Calculations on a Ge(Nb) center in Sr2InNbO6 [P2_1/c] (1 in 4) with DFT (PBEsol) yield a net μ_spin per cell of 1 μ_B and a largest atomic spin magnetic moment of 0.149 μ_B. With PBEsol+U, we obtain for a Fe(Al) center in chalcopyrite copper aluminum sulfide (1 in 8) a net μ_spin per cell of 5.001 μ_B and a largest atomic spin magnetic moment of 3.825 μ_B. With r²SCAN+D3(BJ)-ATM, we obtain for Ta substituting for Ti (site 2 of 3) in Na2Ti6O13 [P-1] (1 in 12) a net μ_spin per cell of 1 μ_B and a largest atomic spin magnetic moment of 0.160 μ_B. With DD-r²SCANH, we obtain for a Ga(Nb) center in lanthanum niobate (LaNbO4) [I4_1/a] (1 in 8) a net μ_spin per cell of 2 μ_B and a largest atomic spin magnetic moment of 0.432 μ_B. Calculations on a neutral Va(At) center in MnAt2 [C2/m] (36-atom cell) with r²SCAN+rVV10 (remark: doubtful) yield a net μ_spin per cell of 0.167 μ_B and a largest atomic spin magnetic moment of 4.626 μ_B. Calculations on a Co(W) center in Ba2WO5 [Pnma] (1 in 4) with DFT (r2SCAN) yield a net μ_spin per cell of 3 μ_B and a largest atomic spin magnetic moment of 1.658 μ_B. Calculations on a Bi(Sb) center in PbSb2O6-type manganese antimonate (25% Bi) with GAM yield a net μ_spin per cell of 10 μ_B and a largest atomic spin magnetic moment of 4.610 μ_B. Calculations on Fe substituting for Ti in SrTiSi2O7 [Cmcm] (1 in 4) with AK13 yield a net μ_spin per cell of 4.002 μ_B and a largest atomic spin magnetic moment of 3.198 μ_B. Calculations on a neutral Al-on-As antisite (site 3 of 5) in In2Al3As5 [Cm] (30-atom cell) with DFT (PBEsol) (remark: doubtful: the moment doesn't fit the electron count, so bands are partly filled on this k-mesh) yield a net μ_spin per cell of 0.577 μ_B and a largest atomic spin magnetic moment of 0.094 μ_B. Calculations on a neutral Sb vacancy in CrSbSe [P213] (24-atom cell) with TASK yield a net μ_spin per cell of 25 μ_B and a largest atomic spin magnetic moment of 3.733 μ_B. With r²SCAN+rVV10, we obtain for As substituting for O (3-fold site) in orthorhombic CuGeO3 [Pmma] (1 in 18) (remark: not the ground state; doubtful: the moment doesn't fit the electron count, so bands are partly filled on this k-mesh) a net μ_spin per cell of 4.517 μ_B and a largest atomic spin magnetic moment of 0.718 μ_B. With DFT (r2SCAN), we obtain for a Cl(S) center (site 2 of 3) in InGaS3 [P6_1] (1 in 18) a net μ_spin per cell of 1 μ_B and a largest atomic spin magnetic moment of 0.287 μ_B. With DFT (PBEsol), we obtain for an Ir(Co) center in ZrCo4Au [F-43m] (1 in 16) (remark: doubtful) a net μ_spin per cell of 18.45 μ_B. Calculations on a Na(Ca) center in alpha-PbO2-type calcium chloride (1 in 8) with r²SCAN+D3(BJ)-ATM yield a net μ_spin per cell of 1 μ_B and a largest atomic spin magnetic moment of 0.129 μ_B. With DFT (PBEsol), we obtain for a neutral Va(O) center (site 4 of 10) in K2Cr3O10 [P2_1/c] (60-atom cell) a net μ_spin per cell of 2 μ_B and a largest atomic spin magnetic moment of 0.700 μ_B. Calculations on Zn substituting for Si (site 2 of 2) in 4H-SiC [P63mc] (1 in 16) with PBEsol+SOC (remark: doubtful: the moment doesn't fit the electron count, so bands are partly filled on this k-mesh) yield a net μ_spin per cell of 0.533 μ_B, a largest atomic spin magnetic moment of 0.052 μ_B and a magnitude of the largest atomic orbital magnetic moment of 0.001 μ_B.